Calculated properties

aqueous acid attack by H3O⁺ on cluster-modeled SiO2 (Si(OH)F2-OSiH3) with hydrolytic Si-O bond rupture (4 additional explicit water molecules, 1 M etchant, associative mechanism) was studied in r²SCAN-D4/SMD//B3LYP-D4 (remark: this method missed its lab check; in ωB97M-V/SMD it lies below a neighboring minimum, so is no barrier from that side; probably too high, as the hydronium must stay beside the bond), where its ΔG of TS2 vs. separated reactants (H transfer, 25 °C) equals 39.1 kJ mol⁻¹ and its ΔG(TS3, H transfer) vs. separated reactants at 25 °C equals 46.3 kJ mol⁻¹.